Computed values

Task: estimate the rev-vdW-DF2//r2SCAN+rVV10 result for the reaction [C2H6N]* + Ru(acac)2(CO)2 → [C2H6N]Ru(acac)2(CO)* + CO (Ru(acac)2(CO)2 = bis(acetylacetonato)dicarbonylruthenium) at a full inhibitor layer of bis(dimethylamino)dimethylsilane (bound by SiMe2(NMe2)2 → SiC4H12N* + C2H6N*; 1.1 per nm²) on clean (100)-oriented TiN surface (1.78 nm² cell) (remark: not checked against measurements).
Answer: overall reaction energy, separated reactants to separated products 1.67 eV

Task: estimate the r2SCAN+rVV10 result for the reaction Ru(PhEt)(Et-chd) → Ru(Et-chd)* + PhEt* (Ru(PhEt)(Et-chd) = (1-ethyl-1,4-cyclohexadiene)(ethylbenzene)ruthenium) at a full inhibitor layer of acetylacetone (enol) (bound by Hacac → C5H7O2* + ½ H2; 2.7 per nm²), less one molecule per cell, on clean Cu(111) (1.48 nm² cell) (remark: not checked against measurements; the inhibitors move aside, over an unknown barrier).
Answer: ΔE_rxn (separated reactants → adsorbed products) -0.92 eV

Task: estimate the r2SCAN+rVV10 result for the reaction Hf(NMe2)4 → HfC8H24N4(H)* (in which the surface's O-H bond parts, with what it took from the surface in brackets; Hf(NMe2)4 = tetrakis(dimethylamido)hafnium) at a full inhibitor layer of 1-octanethiol (bound by OctSH + OH* → C8H17S* + H2O; 4.2 per nm²), less one molecule per cell, on amorphous HfO₂ with 6.7 OH per 100 Å² of surface (1.19 nm² cell) (remark: not checked against measurements; one patch of a glass that a learned potential made).
Answer: ΔE_rxn (separated reactants → adsorbed products) -1.62 eV

Task: estimate the rev-vdW-DF2//r2SCAN+rVV10 result for the reaction Mo(CO)3(cht·H)* + H2 → Mo(CO)2(cht·H)(H2)* + CO on methylated amorphous SiO2 (a model of SiOCH), with 2.8 Si-CH3 and 1.4 OH per nm², carrying the product of O-H* + Mo(cht)(CO)3 → O-Mo(CO)3(cht·H)* (1.45 nm² cell) (remark: not checked against measurements; one patch of a glass that a learned potential made; the precursor's own reaction is doubtful; the slab may have a lower form).
Answer: ΔE_rxn (separated reactants → adsorbed products) 0.83 eV, overall reaction energy, separated reactants to separated products 1.01 eV and byproduct desorption energy, E_des 0.19 eV

Task: estimate the optB88-vdW//r2SCAN+rVV10 result for the reaction HfI4 → HfI3* + I* at a full inhibitor layer of bis(dimethylamino)dimethylsilane (bound by SiMe2(NMe2)2 → SiC6H17N2* + ½ H2; 1.9 per nm²), less one molecule per cell, on bare Ru(0001) (1.57 nm² cell) (remark: not checked against measurements).
Answer: ΔE_rxn (separated reactants → adsorbed products) -3.79 eV

Q: What does rev-vdW-DF2//r2SCAN+rVV10 give for the reaction MoCl5 → MoCl4* + Cl* at a full inhibitor layer of pyridine (bound by pyridine → C5H4N* + H*; 2.0 per nm²), less one molecule per cell, on amorphous MoO3 with 4.1 OH per nm² (a model of molybdenum's native oxide) (1.46 nm² cell) (remark: not checked against measurements; in the adsorbed product the ligand only bridges to the surface; one patch of a glass that a learned potential made)?
A: The ΔE_rxn (separated reactants → adsorbed products) is -1.31 eV.

Task: estimate the optB88-vdW//r2SCAN+rVV10 result for the reaction MoCl5 → MoCl4* + Cl* at a full inhibitor layer of (dimethylamino)trimethylsilane (bound by SiMe3(NMe2) → SiC5H14N* + ½ H2; 2.0 per nm²) on clean Rh(111) (0.99 nm² cell) (remark: not checked against measurements; its electronic state is in doubt; r2SCAN+rVV10's magnetism here may be an artefact; the inhibitors move aside, over an unknown barrier).
Answer: ΔE_rxn (separated reactants → adsorbed products) -3.05 eV

Q: What does rev-vdW-DF2//r2SCAN+rVV10 give for the reaction MoCl5 → MoCl4* + Cl* at a full inhibitor layer of pinacolborane (bound by HBpin → BC6H12O2* + ½ H2; 2.7 per nm²), less one molecule per cell, on clean W(110) (1.48 nm² cell) (remark: not checked against measurements; other bonds change too)?
A: The ΔE_rxn (separated reactants → adsorbed products) is -7.09 eV.

Q: What does HSE06-D3(BJ)//r2SCAN+rVV10 give for the reaction Ge-H* + MoOCl4 → Ge-Cl* + MoHOCl3 on Si₀.₅Ge₀.₅(100) with OH on the Si end and H on the Ge end of each dimer, placed on alternate sides of the row (1.22 nm² cell) (remark: not checked against measurements; one random arrangement of the alloy)?
A: The overall reaction energy, separated reactants to separated products is -0.43 eV.

Task: estimate the r2SCAN+rVV10 result for the reaction WCl5 → WCl* + Cl* + Cl* + Cl* + Cl* on clean Mo(110) (1.12 nm² cell) (remark: not checked against measurements).
Answer: ΔE_rxn (separated reactants → adsorbed products) -8.46 eV